{"formula": "MnN3Th2", "sg": "Immm", "xc": "r²SCAN", "theoretical density [g/cm3]": 10.76, "formation energy ΔEcp relative to the most competing phases [meV per atom]": -15, "cohesion energy [eV per atom]": 6.48, "Fermi-level density of states [per eV per atom]": 0.25, "expt.": "density = 10.796 g/cm³ (from lattice constants)"}
{"formula": "Hg15Mn2O3", "sg": "P1", "xc": "r²SCAN", "theoretical density [g/cm3]": 11.84, "cohesion energy [eV per atom]": 1.57, "Fermi-level density of states [per eV per atom]": 0.253}
{"formula": "LuOs", "sg": "Pm-3m", "xc": "r²SCAN", "theoretical density [g/cm3]": 16.56, "formation energy ΔEcp relative to the most competing phases [meV per atom]": 184, "cohesion energy [eV per atom]": 6.42, "Fermi-level density of states [per eV per atom]": 1.18}
{"formula": "ErOs2Si2", "sg": "I4/mmm", "xc": "GGA-PBE", "theoretical density [g/cm3]": 12.02, "formation energy ΔEcp relative to the most competing phases [meV per atom]": -88, "Fermi-level density of states [per eV per atom]": 0.55}
{"formula": "O12Sc2Si3Sr3", "sg": "Ia-3d", "xc": "r²SCAN", "theoretical density [g/cm3]": 4.23, "formation energy ΔEcp relative to the most competing phases [meV per atom]": 4, "cohesion energy [eV per atom]": 6.49}
{"formula": "Cu3FeK2S4", "sg": "C222", "xc": "r²SCAN", "theoretical density [g/cm3]": 3.88, "formation energy ΔEcp relative to the most competing phases [meV per atom]": -37, "cohesion energy [eV per atom]": 3.80}
{"formula": "Mn2TiO6", "sg": "C2/m", "xc": "r2SCAN+U", "theoretical density [g/cm3]": 4.58}
{"formula": "B2GdIr", "sg": "Pnma", "xc": "r²SCAN", "theoretical density [g/cm3]": 12.09, "formation energy ΔEcp relative to the most competing phases [meV per atom]": 1, "cohesion energy [eV per atom]": 6.63, "Fermi-level density of states [per eV per atom]": 0.12}
{"formula": "AuLaSn", "sg": "P6_3mc", "xc": "GGA-PBEsol", "theoretical density [g/cm3]": 9.97, "Fermi-level density of states [per eV per atom]": 0.11}
{"formula": "BeNi3Sc2Si4", "sg": "Ibam", "case": "without spin polarization", "xc": "r²SCAN", "theoretical density [g/cm3]": 4.78, "cohesion energy [eV per atom]": 5.11, "Fermi-level density of states [per eV per atom]": 0.22}
{"formula": "AsLaPd", "sg": "P6_3/mmc", "xc": "r²SCAN", "theoretical density [g/cm3]": 7.90, "cohesion energy [eV per atom]": 5.03, "Fermi-level density of states [per eV per atom]": 0.13}
{"formula": "CTh3", "sg": "P-3m1", "xc": "r²SCAN", "theoretical density [g/cm3]": 11.27, "cohesion energy [eV per atom]": 6.55, "Fermi-level density of states [per eV per atom]": 1.03}